At the optB88-vdW//r2SCAN+rVV10 level, methoxo(methyl)bis(methylcyclopentadienyl)hafnium adsorbed on a full inhibitor layer of butanethiol (bound by BuSH → C4H9S* + ½ H2; 5.7 per nm²) on bare ruthenium(0001) (1.57 nm² cell) (remark: not checked against measurements) shows a molecular adsorption energy (negative if bound) of -0.83 eV.
At the scalar-relativistic r2SCAN level, a free pair of neutral lithium and aluminum atoms (lowest electronic state found, spin-unrestricted) shows an expectation value of S² (0.05 Å apart) of 2.01, an expectation value of S² (0.07 Å apart) of 2.01, an expectation value of S² (0.1 Å apart) of 2.01, an expectation value of S² (0.125 Å apart) of 2.01, an expectation value of S² (0.15 Å apart) of 2.01 and an expectation value of S² (0.2 Å apart) of 2.02.
At the RPBE//r2SCAN+rVV10 level, the reaction SiHCl3(g) → SiHCl2* + Cl* (dissociative adsorption; SiHCl2 goes to the C atom and Cl to the Si atom) at two bonded surface atoms (bare Si and bare C) on 4H-SiC(11-20) that is otherwise covered with H (1.07 nm² cell) (remark: not checked against measurements) shows an adsorption energy before reaction (negative if bound) of 0.28 eV and a reaction energy (from the separated reactants to the product) of -0.90 eV.
At the transition-state theory on HSE06-D3(BJ)//r2SCAN+rVV10 level, RuO4 adsorbed on hydroxylated m-ZrO2(-111) surface (4.5 bridging OH/nm²) (1.33 nm² cell) (remark: not checked against measurements; includes a rearrangement of the surface) shows a Arrhenius activation energy of molecular desorption (250 °C) of 1.21 eV, a log10 of the rate constant of molecular desorption in s⁻¹ (150 °C) of 2.9, a log10 of the rate constant of molecular desorption in s⁻¹ (250 °C) of 5.7, a log10 of the rate constant of molecular desorption in s⁻¹ (350 °C) of 7.6 and a log10 of the rate constant of molecular desorption in s⁻¹ (450 °C) of 8.9.
At the HSE06 on r2SCAN+rVV10 geometries level, a bilayer of α-In2Se3 (fourfold side down) on α-In2Se3 (fourfold side up) in AcBbA BcCaB stacking (at -2% biaxial strain, sites lettered from the bottom, anions in capitals) (remark: not checked against measurements; a layer's own planes slip at some shifts, so it may keep its form only by symmetry) shows a calculated band gap of 1.3 eV.
At the transition-state theory on optB88-vdW//r2SCAN+rVV10 level, WCl5 adsorbed on a full inhibitor layer of bis(dimethylamino)dimethylsilane (bound by SiMe2(NMe2)2 → SiC4H12N* + C2H6N*; 1.3 per nm²), less one molecule per cell, on bare tungsten(110) (1.48 nm² cell, gas at 10 Pa) (remark: not checked against measurements; with estimated vibrations) shows a log10 of the equilibrium fractional coverage by the intact molecule, ignoring reactions (400 °C) of 0.0.
At the r2SCAN meta-GGA level, Si3Ge (P-4m2) with Ga on 1.04% of the Si sites (3.8×10²⁰ cm⁻³) (ordered alloy, periodic array of neutral dopants, site beside 2 Si and 2 Ge, at the undoped r2SCAN lattice, site symmetry mm2, no spin-orbit coupling) (remark: the same calculation in HSE06 missed its lab check; another form is close in energy, and other methods may prefer it) shows an optical effective mass (undoped host with as many holes in rigid bands) of 0.324 m_e and a unscreened plasma energy (undoped host with as many holes in rigid bands) of 1.27 eV.
At the r2SCAN meta-GGA level, a H interstitial defect adjacent to As on the Ga site in zinc-blende GaAs (charge -1, atom: As with 1 H at 1.57 Å and 4 As at 2.57 to 2.96 Å, part of the defect) shows a Bader charge of As (ground state) of 0.45 e and a change in the Bader charge of As (from the perfect crystal) of 1.12 e.